Computed values

Task: estimate the DFT-r2SCAN result for Mo at the Σ3 (111)[1-10] STGB in bcc W (substituted for W, areal solute concentration 1.44 atoms/nm²).
Answer: d<sub>min</sub>(Mo-W) 2.69 Å, Bader charge q<sub>B</sub> of the Mo impurity 0.17 e and Δδ<sub>n</sub> (normal expansion, relative to clean GB) 0.00 Å